Simulation summary

| compound | symmetry | method | energy of formation [eV per atom] |
|---|---|---|---|
| TlCuHg₂F₈ | P1̄, No. 2 | r²SCAN | -1.7 |